Simulation summary

crystal	space group	functional	remark	result
Ba3Ti2SnO9	P-3m1	BLYP	-	theoretical smallest direct gap 2.601 eV
trigonal antimony sulfochloride (SbSCl)	No. 156	r2SCAN+D3(BJ)	without LO-TO splitting	maximum zone-center phonon frequency (no LO-TO splitting) 293 cm-1